| Compound | Space group | Case | Method | Remark | Result |
|---|---|---|---|---|---|
| adsorbate-free anatase TiO2(101) | - | band of the Ti-O stretch of O bonded to Hf and two Ti (mixed with the symmetric Hf-O stretch of O bonded to Hf and two Ti; one mode per cell) at the reacting site after the step HfCl4 → HfCl3* + Cl*, 1.2 nm² cell | PBEsol | the product may have lower forms | ⟨d⟩ of the stretching bonds 1.895 Å |
| breaking of the Si-N bond by H2PO4⁻(aq) in SiN_x modeled as the cluster Si(NH2)(OH)2-NHSiH3 | - | 3 further explicit waters, etchant at 1 mol/L, an alternative to the lowest path found, associative path | LC-ωPBE-D3(BJ)/SMD//B3LYP-D4 | this method missed its lab check; ωB97M-V's Si-N barriers are far below those from measured etch rates | activation free energy at 25 °C (largest rise from the reactants or any earlier minimum) 41.2 kJ mol⁻¹ |
| 4H-silicon carbide | P63mc | B atom occupying a Si lattice site neighboring a F atom occupying a C lattice site, 4H polytype, charge +1, spin 1/2, on the hexagonal site of Si and the quasi-cubic site of C, about C1 symmetry, nucleus: Si with 3 C at 1.84 to 1.85 Å, with the most spin | DD-PBE0 on HSE06 geometries | this charge is never the stable one | Voronoi spin population of the atom 0.389 electrons |
| α-cristobalite SiO2(101) surface with 4.9 single silanol groups per nm² | - | C atom (in C3MnO3; bonded to O and Mn; one of 3 alike) of the adsorbed product of the step O-H* + Mn(MeCp)(CO)3 → O-Mn(CO)3* + MeCpH, coverage 0.61 per nm² | PBEsol ΔSCF on r²SCAN+rVV10 geometries | not checked against measurements; the product may have lower forms; less sure, as electrons probably drifted into a level that the hole pulls down | core-level C 1s binding-energy shift (relative to C bonded to O and Mn in gaseous Mn(MeCp)(CO)3) 0.12 eV |